We ran DFT-r2SCAN on TiVGaC (space group P$\bar{3}$m1) and found that its (ρλ)_max (worst transport axis) is 28.0 ×10⁻¹⁶ Ω m². We ran DFT-r2SCAN on Ir$_3$InB$_2$ (space group Pmma) and found that its (ρλ)_max (worst transport axis) is 38.8 ×10⁻¹⁶ Ω m². We ran DFT-r2SCAN on HfZr$_2$N (space group Cmc2$_1$) and found that its (ρλ)_max (worst transport axis) is 46.2 ×10⁻¹⁶ Ω m². We ran DFT-r2SCAN on Cu$_7$Au$_4$Ge (space group P$\bar{1}$) and found that its (ρλ)_max (worst transport axis) is 14.7 ×10⁻¹⁶ Ω m². When Sc$_3$AuC (space group P$\bar{6}$) is calculated with DFT-r2SCAN, the (ρλ)_max (worst transport axis) is 19.2 ×10⁻¹⁶ Ω m². When LaAu4Zn9 (space group I4/mcm) is calculated with DFT-r2SCAN, the (ρλ)_max (worst transport axis) is 17.8 ×10⁻¹⁶ Ω m². We ran DFT-r2SCAN on Fe$_6$CoIr (space group Cmmm) and found that its (ρλ)_max (worst transport axis) is 15.7 ×10⁻¹⁶ Ω m² and its current spin polarisation P is 53 %. When Y3Ag4Sn4 (space group Immm) is calculated with DFT-r2SCAN, the (ρλ)_max (worst transport axis) is 65.7 ×10⁻¹⁶ Ω m². When Li$_4$Mg$_2$HgTl (space group P$\bar{4}$m2) is calculated with DFT-r2SCAN, the (ρλ)_max (worst transport axis) is 15.2 ×10⁻¹⁶ Ω m². We ran DFT-r2SCAN on BaPd$_5$ (space group P6/mmm) and found that its (ρλ)_max (worst transport axis) is 14.9 ×10⁻¹⁶ Ω m². When MnSiB (space group P2$_1$/m) is calculated with DFT-r2SCAN, the (ρλ)_max (worst transport axis) is 150 ×10⁻¹⁶ Ω m². When MgZr$_3$PdPt$_2$In$_2$ (space group Amm2) is calculated with DFT-r2SCAN, the (ρλ)_max (worst transport axis) is 90.5 ×10⁻¹⁶ Ω m². When Ge$_5$Se$_6$ (space group C2/m) is calculated with DFT-r2SCAN, the (ρλ)_max (worst transport axis) is 31.7 ×10⁻¹⁶ Ω m². We ran r2SCAN+rVV10 on TiNbS4 (space group C2/m) and found that its (ρλ)_max (worst transport axis) is 124 ×10⁻¹⁶ Ω m². When ZnGa$_{15}$ (space group P$\bar{6}$m2) is calculated with DFT-r2SCAN, the (ρλ)_max (worst transport axis) is 8.83 ×10⁻¹⁶ Ω m². When ScZrCSe (space group P$\bar{3}$m1) is calculated with DFT-r2SCAN, the (ρλ)_max (worst transport axis) is 438 ×10⁻¹⁶ Ω m². When Ti$_6$IrPt$_5$ (space group C2/m) is calculated with DFT-r2SCAN, the (ρλ)_max (worst transport axis) is 14.9 ×10⁻¹⁶ Ω m². When CaIn$_8$ (space group I4/mmm) is calculated with DFT-r2SCAN, the (ρλ)_max (worst transport axis) is 14.3 ×10⁻¹⁶ Ω m². We ran DFT-r2SCAN on ScSn (space group Pnma) and found that its (ρλ)_max (worst transport axis) is 61.9 ×10⁻¹⁶ Ω m². We ran r2SCAN+rVV10 on Ba$_8$Sb$_5$S (space group I$\bar{4}$) and found that its (ρλ)_max (worst transport axis) is 63.1 ×10⁻¹⁶ Ω m². When Eu$_2$Ni$_{12}$P$_7$ (space group P$\bar{6}$) is calculated with DFT-r2SCAN, the (ρλ)_max (worst transport axis) is 35.7 ×10⁻¹⁶ Ω m² and the current spin polarisation P is 0.0 %. When Mg$_5$InGa$_2$ (space group Imm2) is calculated with DFT-r2SCAN, the (ρλ)_max (worst transport axis) is 15.9 ×10⁻¹⁶ Ω m². When Ni5Zn4Ga (space group P4/mmm) is calculated with DFT-r2SCAN, the (ρλ)_max (worst transport axis) is 12.2 ×10⁻¹⁶ Ω m². When CaLa$_2$Zn$_9$ (space group R$\bar{3}$m) is calculated with DFT-r2SCAN, the (ρλ)_max (worst transport axis) is 14.1 ×10⁻¹⁶ Ω m². When Sr$_2$Au$_4$In$_3$ (space group Cmce) is calculated with DFT-r2SCAN, the (ρλ)_max (worst transport axis) is 24.2 ×10⁻¹⁶ Ω m². When ScAgAl (space group P$\bar{6}$m2) is calculated with DFT-r2SCAN, the (ρλ)_max (worst transport axis) is 15.7 ×10⁻¹⁶ Ω m² and the current spin polarisation P is 12 %. We ran DFT-r2SCAN on CaY$_2$Ni$_9$ (space group R$\bar{3}$m) and found that its (ρλ)_max (worst transport axis) is 21.7 ×10⁻¹⁶ Ω m² and its current spin polarisation P is -5 %. We ran DFT-r2SCAN on CaLaPtAu (space group Amm2) and found that its (ρλ)_max (worst transport axis) is 23.3 ×10⁻¹⁶ Ω m². We ran DFT-r2SCAN on YCoAl$_2$ (space group Cmmm) and found that its (ρλ)_max (worst transport axis) is 88.0 ×10⁻¹⁶ Ω m². When ScRu2Ga (space group P4/mmm) is calculated with DFT-r2SCAN, the (ρλ)_max (worst transport axis) is 8.23 ×10⁻¹⁶ Ω m² and the current spin polarisation P is 1 %. We ran DFT-r2SCAN on Mg$_2$Au$_4$AlSn (space group R$\bar{3}$m) and found that its (ρλ)_max (worst transport axis) is 12.9 ×10⁻¹⁶ Ω m². We ran DFT-r2SCAN on YPd3Sn2 (space group P63/mmc) and found that its (ρλ)_max (worst transport axis) is 13.4 ×10⁻¹⁶ Ω m².